Task: estimate the LDA result for KCa2InCl6 in R3, No. 146.
Answer: mean atomic volume 27.4 Å3/atom

Task: estimate the SevenNet-l3i5+D3(BJ) (machine-learned potential) result for chalcopyrite MgSiAs2 (+3% biaxial strain parallel to (001)) (remark: without LO-TO splitting).
Answer: highest optical phonon frequency at Γ 376 cm-1

Task: estimate the HSEsol result for Ru5Ni in P-6m2 (at 10 GPa).
Answer: calculated E_gap 0.00 eV

Task: estimate the r²SCAN+D3(BJ) result for ordered In2Se2.5S0.5 in Cm, No. 8 (+2.4% [010] uniaxial strain).
Answer: distance from Se to its farthest first-shell neighbor 2.840 Å and mean transverse strain ε_trans -0.671 %